Calculated properties

Cs1 K1 P2 Yb2 [P4mm], temperature: 300 K; r²SCAN+rVV10; ω at 50% κph accumulation: 28 cm^-1; ω at 90% κph accumulation: 83 cm^-1
ErO(OH) [P21/m]; r²SCAN; Er phonon band center: 146 cm^-1; O phonon band center: 415 cm^-1; H phonon band center: 1591 cm^-1
B1 Cu2 In1 S4 [I4̄], free carriers (electrons); r²SCAN with spin–orbit coupling; S at carrier concentration 1e+18 cm⁻³ and T = 600 K: -402 μV/K; S at carrier concentration 1e+19 cm⁻³ and T = 600 K: -214 μV/K; S at carrier concentration 1e+20 cm⁻³ and T = 600 K: -87 μV/K
Be1 S4 Zn3 [R3m], free carriers (electrons); r²SCAN with spin–orbit coupling; maximum S²σ/τ at room temperature: 7.2 ×10¹⁰ W/(m K² s); maximum S²σ/τ at 600 K: 24 ×10¹⁰ W/(m K² s); maximum S²σ/τ at 900 K: 44 ×10¹⁰ W/(m K² s)
Ac2 Cl1 I2 N1 [Ibam]; r²SCAN+rVV10; Ac phonon band center: 92 cm^-1; N phonon band center: 411 cm^-1; I phonon band center: 74 cm^-1; Cl phonon band center: 185 cm^-1
As1 Au1 Sn1 [C2], free carriers (electrons); HSE06 with spin–orbit coupling; S at carrier concentration 1e+18 cm⁻³ and T = 600 K: -78 μV/K; S at carrier concentration 1e+19 cm⁻³ and T = 600 K: -247 μV/K; S at carrier concentration 1e+20 cm⁻³ and T = 600 K: -205 μV/K; S at carrier concentration 1e+21 cm⁻³ and T = 600 K: -77 μV/K
Mg1 O5 Ti2 [Cmc2₁]; r²SCAN; linear strain along a (%) per 1% increase in volume: 0.19; Δb/b (%) per 1% ΔV/V: 0.43; Δc/c (%) per 1% ΔV/V: 0.38
Ba1 O5 Ti2 [Pnma], temperature: 300 K; r²SCAN; ω at 50% κph accumulation: 57 cm^-1; ω at 90% κph accumulation: 323 cm^-1
Sr2Mg2P3 [C2/m]; HSE06 with spin–orbit coupling; conductivity-to-relaxation-time ratio (undoped, most conductive direction, 600 K): 0.00034 ×10¹⁸ per Ω m s; conductivity-to-relaxation-time ratio (undoped, most conductive direction, 900 K): 0.021 ×10¹⁸ per Ω m s; second-largest eigenvalue of the σ/τ tensor at zero doping and 600 K: 9.3e-05 ×10¹⁸ per Ω m s; second-largest eigenvalue of the σ/τ tensor at zero doping and 900 K: 0.0051 ×10¹⁸ per Ω m s; electrical conductivity divided by relaxation time (undoped, third-best conducting axis, 600 K): 3.1e-05 ×10¹⁸ per Ω m s; electrical conductivity divided by relaxation time (undoped, third-best conducting axis, 900 K): 0.0016 ×10¹⁸ per Ω m s
Ag2 Ba2 P1 Sb1 [P6̄m2]; r²SCAN+rVV10; Ba phonon band center: 84 cm^-1; Ag phonon band center: 90 cm^-1; Sb phonon band center: 114 cm^-1; P phonon band center: 179 cm^-1
O2 Rb2 Sn1 [P2₁2₁2₁], temperature: 300 K; r²SCAN; median mean free path of heat-carrying phonons: 11 nm; median group velocity of heat-carrying phonons: 1.6 km s⁻¹; median lifetime of heat-carrying phonons: 6.9 ps
Ag1 C4 O12 Zn3 [C2], temperature: 600 K; r²SCAN; κph ∥ a: 1.4 W/(m K); lattice thermal conductivity along the b axis: 1.3 W/(m K); lattice thermal conductivity κl in the c direction: 1.6 W/(m K)
Br6 In1 Y1 [C2], temperature: 300 K; r²SCAN+rVV10; cubic anharmonic force as a percentage of the harmonic force at classical thermal displacements: 21; 100 × τ_4ph⁻¹/τ_total⁻¹ for heat-carrying modes: 16; coherences' conductivity κC as a percentage of total lattice thermal conductivity: 11
Au1 Ga1 O2 [R3̄m]; HSE06 with spin–orbit coupling; 600 K thermoelectric power (TEP) without doping: 64 μV/K; 900 K thermoelectric power (TEP) without doping: 19 μV/K
Ag2 Cr1 O2 [P3̄m1]; r²SCAN; first-neighbor distance r(Cr–O): 1.97 Å; first-neighbor distance r(Ag–O): 2.22 Å
Cd3 Hg1 Te4 [P4̄3m], holes; r²SCAN with spin–orbit coupling (remark: The undoped crystal's own electrons and holes change the coefficient by 10 μV/K or more up to 10¹⁸ per cm³ at 600 K and up to 10¹⁹ at 900 K, and the second set's often at heavier doping and lower temperature too. Those values, of which some even have their sign reversed, hang on the gap, and on giving electrons and holes the same relaxation time. r2SCAN usually makes a gap too narrow. HSE06 gives these bands a gap of 0.82 eV); S at carrier concentration 1e+18 cm⁻³ and T = 600 K: 513 μV/K; S at carrier concentration 1e+19 cm⁻³ and T = 600 K: 356 μV/K; S at carrier concentration 1e+20 cm⁻³ and T = 600 K: 173 μV/K; S at carrier concentration 1e+21 cm⁻³ and T = 600 K: 61 μV/K